Gold replacing tin in scrutinyite-type SnO2 (25% Au substitution) was studied in mBJ, where its total spin moment per cell equals 1 Bohr magnetons and its maximum local spin moment equals 0.383 Bohr magnetons. Within HSE06, Cu substituting for Ag in AgAlO2 (P63/mmc) (1 in 8) is found to have a calculated max. energy gap near EF of 2.741 eV and a calculated HOMO-LUMO gap of 2.741 eV. As measured, undoped AgAlO2 (β, cristobalite type) has a band gap of 2.95 eV.